{"formula": "VNb₃S₁₀", "sg": "#6", "xc": "rVV10", "formation energy [eV/atom]": -0.83}
{"formula": "WZr₅C₃", "sg": "#156", "xc": "MACE-MPA-0 (machine-learned potential)", "formation energy [eV/atom]": -0.51}
{"formula": "Al₂AgPdTi₂", "sg": "#187", "xc": "HSE06 hybrid DFT", "density of states within about 0.2 eV of the Fermi level [states/eV per atom]": 0.515}
{"formula": "Cu3Au-type Ir₃Ti", "case": "under biaxial strain of +1% in the (111) plane", "xc": "r2SCAN meta-GGA", "density of states within about 0.2 eV of the Fermi level [states/eV per atom]": 0.667, "mean Fermi velocity [10⁵ m/s]": 4.804, "energy relative to the unstrained cell [meV/atom]": 6.346, "mean in-plane stress, positive in tension [GPa]": 6.897}
{"formula": "YAgO2", "sg": "P63/mmc", "case": "at 8 GPa", "xc": "r2SCAN meta-GGA", "change in volume [%]": -6.034}
{"formula": "NiCuP", "sg": "#216", "xc": "r2SCAN meta-GGA", "remark": "without LO-TO splitting", "highest zone-center phonon frequency [cm-1]": 327}
{"formula": "BiSbSTe₂", "sg": "#10", "xc": "SCAN", "remark": "doubtful: it includes the strain energy of another functional's geometry", "formation energy [eV/atom]": -0.19}
{"formula": "B₂AsN", "sg": "#115", "case": "+1.5% biaxial (001) strain at constant perpendicular cell length", "xc": "GFN1-xTB (tight binding)", "lowest optical phonon at the zone centre (negative if imaginary) [cm⁻¹]": 292.1}
{"formula": "Al₄YMg", "sg": "#71", "xc": "WC", "density of states within about 0.2 eV of the Fermi level [states/eV per atom]": 0.365}
{"formula": "ordered W₀.₅Mo₀.₅Pd₂", "sg": "#123", "xc": "EAM (force field)", "remark": "without LO-TO splitting", "highest zone-center phonon frequency [cm-1]": 198}
{"formula": "ZnPtHfMg", "sg": "#216", "xc": "MACE-MPA-0 (machine-learned potential)", "formation energy [eV/atom]": -0.65}
{"formula": "NiLaCa₂Sr", "sg": "#123", "xc": "r2SCAN meta-GGA", "volume [Å³/atom]": 36.5}
{"formula": "AlCa₃", "sg": "#187", "xc": "DFT-LDA", "volume [Å³/atom]": 32.5}
{"formula": "Fr2RhF5", "sg": "P4/mmm", "case": "-1% biaxial strain in the (001) plane", "xc": "r2SCAN meta-GGA", "lattice constant a [Å]": 6.688, "lattice constant c [Å]": 4.074, "density [g/cm³]": 5.867, "mean distance to the nearest neighbour [Å]": 2.278, "shortest distance from Rh to its first shell of neighbours [Å]": 1.979, "longest distance from Rh to its first shell of neighbours [Å]": 2.037}
{"formula": "MgHg5Se4Te2", "sg": "P3m1", "case": "+2% biaxial strain in the (0001) plane", "xc": "PET-MAD-S 1.6 (machine-learned potential)", "remark": "without LO-TO splitting", "highest zone-center phonon frequency [cm-1]": 249}
{"formula": "MgSr2Al7", "sg": "P-4m2", "xc": "r2SCAN meta-GGA", "remark": "doubtful", "density of states within about 0.2 eV of the Fermi level [states/eV per atom]": 0.238}
{"formula": "BaSr2Al3Sn3H3", "sg": "R3", "xc": "r2SCAN meta-GGA", "density [g/cm³]": 4.498, "mean distance to the nearest neighbour [Å]": 2.198, "lattice constant a [Å]": 7.845, "lattice constant c [Å]": 15.64, "mean distance from the Al site to its first shell of neighbours [Å]": 1.720}
{"formula": "InAgAuPd", "sg": "#119", "case": "under biaxial strain of -3.6% in the (100) plane", "xc": "r2SCAN meta-GGA", "lowest optical phonon at the zone centre (negative if imaginary) [cm⁻¹]": 100.2}
{"formula": "NbMo", "sg": "Cmmm", "xc": "DFT-LDA", "density of states within about 0.2 eV of the Fermi level [states/eV per atom]": 0.598, "mean Fermi velocity [10⁵ m/s]": 8.069, "energy relative to the CsCl type structure [meV/atom]": 44.61}
{"formula": "Zr2MgIn", "sg": "I4/mmm", "xc": "HISS", "volume [Å³/atom]": 21.8}
{"formula": "Al₃VNb₂", "sg": "#12", "xc": "DFT (PBEsol)", "volume [Å³/atom]": 15.6}
{"formula": "zircon-type hafnium(IV) silicate", "experiment": "HfSiO4 (amorphous): band gap = 6.0 eV", "xc": "M08-SO", "calculated band gap [eV]": 10.41}
{"formula": "ScZr2Mg", "sg": "I-4m2", "xc": "vdW-DF", "remark": "doubtful: it includes the strain energy of another functional's geometry", "formation energy [eV/atom]": 0.04}
{"formula": "K3Rh3Te5Se", "sg": "Cm", "xc": "DFT (PBEsol)", "hole mass (harmonic mean over directions) [m_e]": 0.568, "shear modulus (Hill average) [GPa]": 23.97, "Young's modulus (Hill average) [GPa]": 61.24, "highest zone-centre vibration of the computed cell [cm⁻¹]": 208.0, "energy of mixing from KRhSe2 and KRhTe2 in the R-3m structure [meV/atom]": 10.01, "Poisson's ratio (Hill average)": 0.277}